Simulation summary

H$_{2}$_ads + F_ads -> HF_ads + H_ads on Mo$_{5}$Si$_{3}$(110) (Si-terminated)
functional: harmonic transition-state theory on RPBE//rev-vdW-DF2
remark: DFT didn't follow the whole path
log10 of the forward reaction rate per site in s⁻¹ at unit coverages and 200 °C: -1.1
log10 of the forward reaction rate per site in s⁻¹ at unit coverages and 300 °C: 0.9
log10 of the forward reaction rate per site in s⁻¹ at unit coverages and 400 °C: 2.3
log10 of the reverse rate coefficient in s⁻¹ per surface site at 300 °C, for unit coverages of the reacting species: 7.0